{"formula": "ilmenite-type MnGeO3", "case": "at a pressure of 5 GPa", "xc": "DFT-r2SCAN", "net moment [μB/atom]": 0.00}
{"formula": "V5LaSr4O15", "sg": "C2/m", "xc": "DFT-r2SCAN", "net moment [μB/atom]": 0.16}
{"formula": "SmSbTe", "sg": "P4/nmm", "xc": "DFT-PBE", "net moment [μB/atom]": 1.80}
{"formula": "FePt3", "sg": "Cmmm", "case": "(001)-plane biaxial strain: +4.5%", "experiment": "unstrained FePt3 (disordered fcc, Fm-3m): saturation moment per atom = 1 μB (disordered by cold working, low temperature)", "xc": "TPSS", "net moment [μB/atom]": 1.02}